Computed values

formula; case; functional; remark; impurity segregation energy with respect to a substitutional lattice site in bulk CuAl2 (negative if bound) [eV]
zinc substituted for aluminum at the (101)[010] symmetrical tilt grain boundary in theta-CuAl2; substitutional at an Al site 2.4 Å from the GB plane, one solute per 0.92 nm²; r2SCAN meta-GGA; "not checked against measurements; a lower structure of the clean boundary exists"; -0.08